Computed values

We ran RPBE on r²SCAN+rVV10 geometries on a shorted capacitor of polar (Pca21) Hf0.5Zr0.5O2 (001) between W(110) electrodes (8 cation planes thick, ordered alloy, bcc W strained to fit the film, single domain, polarization counted from cubic fluorite, with Si in place of all the outermost cations at its top interface, at the top electrode) (remark: the same calculation in r2SCAN+rVV10 missed its lab check; an interface reacted; includes any change in the interface's bonding) and found that its electron barrier change ΔΦn upon polarization switching (away from the electrode minus toward it) is 0.43 eV.